First-principles data

With DFT-r2SCAN, we obtain for CaPtAsN (space group P4/nmm) a DOS within ~0.2 eV of EF of 0.437 states/eV per atom.
Calculations on CsAgS (space group P-6m2) with DFT-r2SCAN yield a mean atomic volume of 29.6 A^3/atom.
With HSE06+D3, we obtain for AuPS2 (space group Pm) (-1% biaxial strain in the (100) plane) (remark: without LO-TO splitting) a highest optical phonon frequency at Γ of 615 cm^-1.
With DFT-PBEsol, we obtain for B3PAsSb (space group P3m1) a heat of formation of 0.08 eV/atom.
With DFT-HSE06, we obtain for In3GaBNP4 (space group Cm) a heat of formation of -0.14 eV/atom.
Calculations on RhPt5 (space group C2/m) with DFT-r2SCAN yield a DOS within ~0.2 eV of EF of 1.763 states/eV per atom.
With PET-MAD-S 1.6 (machine-learned potential), we obtain for MgGaScSe2Te2 (space group C2) a softest optical mode frequency at q = 0 (negative if unstable) of 55.11 cm^-1.
With SevenNet-l3i5 (machine-learned potential), we obtain for Mg3Pd6Ag2Au (space group C2/m) (+1.6% biaxial strain in the (001) plane, other dimensions held) a strain energy of 6.920 meV/atom and a mean in-plane normal stress in the tension-positive convention of 4.064 GPa.
With DFT-r2SCAN, we obtain for InAlSe3 (space group Cc) a softest optical mode frequency at q = 0 (negative if unstable) of 47.88 cm^-1.
Calculations on CaPb2SnTe4 (space group P2/m) with DFT-r2SCAN (remark: without LO-TO splitting) yield a highest optical phonon frequency at Γ of 167 cm^-1.
With r2SCAN+SOC, we obtain for BeZn2SeTe2 (space group P3m1) a calculated VBM–CBM gap of 1.06 eV.
Calculations on Li2RbPS4 (space group I-42m) with PET-OMat-S (machine-learned potential) (remark: without LO-TO splitting) yield a highest optical phonon frequency at Γ of 518 cm^-1.
With SevenNet-0 (machine-learned potential), we obtain for Zr2WN3 (space group C2/m) a maximum zone-centre vibrational frequency of the computational cell of 458.0 cm^-1.
With DFT-PBEsol, we obtain for Mn2W (space group C2/m) a calculated VBM–CBM gap of 0.00 eV.
With DFT-r2SCAN, we obtain for LuCuGa (space group P63/mmc) a softest optical mode frequency at q = 0 (negative if unstable) of 62.03 cm^-1.
Calculations on LaZn2Al2 (space group P4/mmm) (on the lattice of SrZn2Al2) with DFT-r2SCAN yield a calculated VBM–CBM gap of 0.00 eV.